DFT results

D03 WTa3 (110) surface (space group Fm-3m), 6.9 Å film / DFT (PBEsol) / density of states within about 0.2 eV of the Fermi level 1.068 states/eV per atom
ZnSrBaP2 (space group Cmc21) / PET-MAD-S 1.6 (machine-learned potential) (remark: without LO-TO splitting) / top optical phonon 277 cm⁻¹
Ca2CuO3 (space group Immm), Se substituting for Cu, 1 in 5 / optPBE-vdW / density of states within about 0.4 eV of the Fermi level 0.122 states/eV per atom
PdNb5Ta2 (space group I4/mmm), neutral antisite Ta on the Pd sublattice, 32-atom cell, from the pure elements / r2SCAN meta-GGA / defect formation energy 0.46 eV